First-principles data

We ran GGA-PBEsol on ilmenite-type LN (space group R3̄, rhombohedral) (remark: doubtful: it includes the strain energy of another functional's geometry) and found that its E − E(R3̄c) is -12.66 meV/atom. When trigonal scandium(III) oxide (space group P3̄m1, trigonal) is calculated with GGA-PBEsol, the E − E(R3̄c) is 74.25 meV/atom. When tetragonal yttrium monoaluminate (space group I4/mcm, tetragonal) is calculated with SevenNet-0+D3(BJ) (machine-learned potential), the E − E(R3̄c) is 14.73 meV/atom.